DFT results

1. TaMoS3Te in Imm2: HISS density of states within about 0.4 eV of the Fermi energy 0.229 states/eV per atom
2. Pt-Pd-In compound PtPd₃In₄ in R3, neutral platinum monovacancy, calculated in a cell of 32 atoms: mTASK (remark: doubtful) density of states within about 0.4 eV of the Fermi energy 0.263 states/eV per atom
3. Ge₂SnTe₄ in P-1, bismuth-on-germanium substitution, 1 in every 10 substituted: r2SCAN meta-GGA density of states within about 0.4 eV of the Fermi energy 0.374 states/eV per atom
4. Ba-In-Ga compound Ba₅InGa₂ in Fmmm: r²SCAN+SOC density of states within about 0.4 eV of the Fermi energy 1.024 states/eV per atom
5. Mn-Fe-Cd compound MnFe₂Cd in P4/mmm, magnesium-on-manganese substitution, 1 in every 8 substituted: GGA-PBEsol density of states within about 0.4 eV of the Fermi energy 0.980 states/eV per atom, spin polarisation in the vicinity of the Fermi level -38.88 %, total spin moment per cell 62.45 μ_B, maximum local spin moment 3.393 μ_B
6. Cu-Ag compound Cu₅Ag₄ in I4/mmm: WC density of states within about 0.4 eV of the Fermi energy 0.275 states/eV per atom
7. Nb2AlC MAX phase in P63/mmc, Ca substituting for Nb, 6.25% Ca: OFR2 density of states within about 0.4 eV of the Fermi energy 0.364 states/eV per atom
8. La2Ga2Sn in P4/mbm, neutral La-on-Ga antisite, 30-atom cell: r²SCAN+SOC density of states within about 0.4 eV of the Fermi energy 0.601 states/eV per atom
9. PtV2Te6, sheet: r2SCAN meta-GGA density of states within about 0.4 eV of the Fermi energy 0.472 states/eV per atom, spin polarisation in the vicinity of the Fermi level 44.54 %, maximum local spin moment 1.707 μ_B
10. Fe₅B₂Si in Fmmm: HSE06 hybrid DFT density of states within about 0.4 eV of the Fermi energy 0.272 states/eV per atom, spin polarisation in the vicinity of the Fermi level -28.19 %, maximum local spin moment 2.922 μ_B
11. Ni-Ag-Cu-Sn compound Ni₃Ag₇Cu₂Sn₄ in Pm, platinum-on-copper substitution (next to 4 Ag, 4 Ni and 4 Sn), 1 in every 4 substituted: SOGGA11 density of states within about 0.4 eV of the Fermi energy 0.441 states/eV per atom
12. Zr₃W₃Al₂C₄ (zirconium tungsten aluminum carbide) in P-3m1, neutral antisite aluminum on the carbon sublattice (site 1 of 2), calculated in a cell of 48 atoms: GGA-PBEsol density of states within about 0.4 eV of the Fermi energy 0.372 states/eV per atom
13. Heusler Co₂MnSi: SCAN+rVV10 density of states within about 0.4 eV of the Fermi energy 0.303 states/eV per atom, spin polarisation in the vicinity of the Fermi level 90.56 %, maximum local spin moment 3.132 μ_B [lab value: ordered moment = 3.6 μB (L21, for Mn)]
14. La-Ag-Zn compound LaAg₂Zn in R-3m, neutral antisite silver on the zinc sublattice, calculated in a cell of 32 atoms: r²SCAN+D3(BJ) density of states within about 0.4 eV of the Fermi energy 0.626 states/eV per atom
15. Hf3Te2 in I4/mmm, Mo substituting for Hf (13-fold site), 1 in 15: rVV10 density of states within about 0.4 eV of the Fermi energy 0.586 states/eV per atom
16. ordered Sn₀.₅Si₂.₅C in Pmm2: vdW-DF3-opt1 density of states within about 0.4 eV of the Fermi energy 0.288 states/eV per atom